Calculations on trigonal Pt2 Se6 V1 (P-3m1, #164) (using the VPt2S6 cell parameters) with rev-vdW-DF2 yield an average DOS within approximately ±0.2 eV of the Fermi level of 0.431 states/eV per atom, a spin polarisation near the Fermi level of 40.82 % and a highest spin moment of any atom of 1.151 μB.